Calculations on rhombohedral BiFeO3 with r2SCANh yield a maximum local magnetic moment of 3.88 μ_B, a magnetisation μ_0M of 0.00 T and an energy change from FM to the most stable non-FM ordering of -219 meV per magnetic atom. Experimentally, it has an ordered moment of 3.7 μB (perovskite, for Fe, neutron diffraction). Experimentally, BiFeO3 (rhombohedral, R3c) has a saturation magnetisation of 0.00616 T (film, weak ferromagnetism, from M-H loop).

With r2SCAN+U, we obtain for Mn4Rh3O14 (space group P4_2/mnm) (remark: the magnetic order is undecided) a maximum local magnetic moment of 2.61 μ_B, a magnetisation μ_0M of 0.17 T, a magnitude of the spin polarisation P at the Fermi energy of 71 % and an energy change from FM to the most stable non-FM ordering of -2.9 meV per magnetic atom.

With GGA-PBEsol, we obtain for Sc7MoN8 (space group P4/mmm) a maximum local magnetic moment of 0.27 μ_B, a magnetisation μ_0M of 0.00 T, a magnitude of the spin polarisation P at the Fermi energy of 0.00 % and an energy change from FM to the most stable non-FM ordering of -22 meV per magnetic atom.

With r²SCAN, we obtain for K3Cu2MgF9 (space group Cmcm) a maximum local magnetic moment of 0.74 μ_B, a magnetisation μ_0M of 0.00 T and an energy change from FM to the most stable non-FM ordering of -29 meV per magnetic atom.

Calculations on WFe7Al18Si4 (space group R3) with r²SCAN yield a maximum local magnetic moment of 1.48 μ_B, a magnetisation μ_0M of 0.00 T and a magnitude of the spin polarisation P at the Fermi energy of 96 %.

With r²SCAN, we obtain for LiMo2N3 (space group P6_3/mcm) a maximum local magnetic moment of 1.08 μ_B, a magnetisation μ_0M of 0.21 T, a magnitude of the spin polarisation P at the Fermi energy of 99 % and an energy change from FM to the most stable non-FM ordering of 23 meV per magnetic atom.

Calculations on Sc3BN (space group R-3m) with r²SCAN yield a maximum local magnetic moment of 0.19 μ_B, a magnetisation μ_0M of 0.00 T, a magnitude of the spin polarisation P at the Fermi energy of 0.00 % and an energy change from FM to the most stable non-FM ordering of -5 meV per magnetic atom.

With r²SCAN, we obtain for Li3W2N4 (space group P-6m2) (remark: the magnetic order is undecided) a maximum local magnetic moment of 0.16 μ_B, a magnetisation μ_0M of 0.03 T, a magnitude of the spin polarisation P at the Fermi energy of 28 % and an energy change from FM to the most stable non-FM ordering of 4 meV per magnetic atom.